[DD-RSH-CAM] alpha-TeO2, Cd-on-Te substitution (CdTe) (remark: this charge state isn't settled): shortest Cd–O bond length, q = 0 = 2.14 Å, displacement of Cd from the lattice site in charge state 0 = 0.12 Å, shortest Cd–O bond length, q = -2 = 2.15 Å, displacement of Cd from the lattice site in charge state -2 = 0.05 Å
[r²SCAN] B-Nb2O5, Cd-on-Nb substitution (CdNb): shortest Cd–O bond length, q = +3 = 2.10 Å, displacement of Cd from the lattice site in charge state +3 = 0.12 Å, shortest Cd–O bond length, q = +2 = 2.12 Å, displacement of Cd from the lattice site in charge state +2 = 0.34 Å, shortest Cd–O bond length, q = +1 = 2.14 Å, displacement of Cd from the lattice site in charge state +1 = 0.24 Å